First-principles data

r2SCAN meta-GGA predicts that CuPN2 in No. 122 (at T = 300 K) has a cubic-to-harmonic force ratio in percent at classical thermal displacements of 14, a percentage contribution of four-phonon processes to the scattering of heat-carrying phonons of 18 and a Wigner coherence term as a percentage of total κL of 2.